Computed values

## monoclinic hafnium(IV) oxide, substitutional Rh impurity at the Hf site, charge 0, spin 1/2, about C1 symmetry, nucleus: Rh with 6 O at 1.91 to 2.17 Å, part of the defect and with the most spin
r²SCAN on HSE06 geometries results
spin-up minus spin-down electron count in the atom's Voronoi cell: 0.696 electrons